Computed values

1. Mn₃Co₂Ni₇ (Pmmm), uniaxial strain ∥ [100]: -2.25%: LAK density of states within about 0.4 eV of the Fermi energy 0.513 states/eV per atom, degree of spin polarisation around E_F -46.62 %, largest local magnetic moment (spin contribution) 3.534 μB
2. MgScAl₆ (P4/mmm), biaxial ε_∥ = -0.5%, (001) plane: HSE06 hybrid DFT calculated bandgap 0.00 eV
3. In₃Ga₄SbAs₆ (Cm): HSE06 hybrid DFT calculated bandgap 0.30 eV
4. NbTa₄Mo (C2/m), fixed NbW₄Mo cell: MACE-MPA-0 (machine-learned potential) arithmetic mean of the Voigt and Reuss shear moduli 73.98 GPa, Hill-averaged Young's modulus 207.8 GPa, isotropic Poisson ratio (VRH) 0.405, isotropic aggregate V_P 5.465 km/s, aggregate shear-wave velocity V_S 2.187 km/s, Debye temperature from elastic constants 290.7 K
5. C₁₈H₁₀Cl₂ (P1̄), pressure: 4 GPa: r2SCAN+rVV10 (remark: doubtful) m_e* 4.10 mₑ
6. Ti₂WRu₄Co (C2/m): r2SCAN meta-GGA cell volume per atom 14.0 Å³/atom
7. Nb₅MnAu₄ (P4/mmm): PET-OMat-S (machine-learned potential) (remark: without LO-TO splitting) maximum zone-center phonon frequency (no LO-TO splitting) 212 cm⁻¹
8. Hf₄Fe₃Rh (P4/mmm): DFT (PBEsol) (remark: doubtful) degree of spin polarisation around E_F 52.07 %
9. CsKZn2P2 (P-3m1), on the lattice of CsKZn2As2: DFT (PBEsol) calculated minimum direct band gap 0.643 eV
10. Cu4Ag2Al9 (P-1): PET-MAD-S 1.6 (machine-learned potential) (remark: without LO-TO splitting) maximum zone-center phonon frequency (no LO-TO splitting) 334 cm⁻¹
11. Sr₃Sc₂ZrO₉ (P3̄m1): r2SCAN meta-GGA density 4.627 g cm⁻³, mean distance to the closest neighbouring atom 2.225 angstrom, unit-cell parameter a 5.832 angstrom, lattice constant c 7.163 angstrom, mean bond length between the Zr site and its 6 nearest neighbours 2.064 angstrom
12. CuZnHgBSe₄ (I4̄), uniaxial strain ∥ [100]: -1%: PET-OMAD-S (machine-learned potential) cell volume per atom 20.4 Å³/atom
13. PbMnCdF₆ (P312): PBEsol+U directionally averaged hole effective mass (harmonic mean) 2.198 mₑ, largest local magnetic moment (spin contribution) 4.665 μB
14. Co₃Ni₅Si₄ (P3m1): SevenNet-l3i5 (machine-learned potential) incompressibility 224 GPa
15. Zn₅STe₄ (I4̄): r2SCAN meta-GGA median optical transition energy 5.001 eV
16. face-centered cubic argon: rVV10 m_e* 0.54 mₑ [experiment: electron mass = 0.5 m_e (solid, from Wannier series of Xe impurity, impurity exciton spectra)]
17. YLuAl₂O₆ (P3̄m1), uniaxial strain ∥ [11̄00]: -1%: DFT-LDA calculated minimum direct band gap 3.904 eV
18. K2NiF4-type calcium orthogermanate (I4/mmm), +1.5% (100) biaxial strain, out-of-plane dimension fixed: HSE06 hybrid DFT calculated minimum direct band gap 5.286 eV, median optical transition energy 11.35 eV, total energy per atom referenced to zero strain 5.540 meV per atom, average of the two in-plane principal stresses (tension taken as positive) 5.300 GPa
19. Ti₄CoZn₃ (P4/mmm): DFT (PBEsol) elastic stiffness coefficient c33 148.2 GPa, elastic stiffness coefficient c44 31.61 GPa, isotropic Poisson ratio (VRH) 0.391, isotropic aggregate V_P 5.323 km/s, aggregate shear-wave velocity V_S 2.255 km/s, Debye temperature from elastic constants 312.6 K
20. Cd3SbCl3 (Pm-3m), on the lattice of Cd3SbBr3: DFT-LDA calculated bandgap 0.00 eV
21. AgBGeS₄ (I4̄): HSE06 hybrid DFT ΔH_f -0.36 eV atom⁻¹
22. Pb2BiTaO6 (C2/m), -3% biaxial strain in the (100) plane, other dimensions held: DFT (PBEsol) mean distance to the closest neighbouring atom 2.103 angstrom, d_min(Pb–first shell) 2.464 angstrom, first-shell Pb bond distance (max.) 2.523 angstrom
23. Ni₂AgCuIn₈ (P422): HSE12+SOC calculated bandgap 0.00 eV
24. BaSP2O8 (C2/m): HSE06 hybrid DFT calculated bandgap 3.68 eV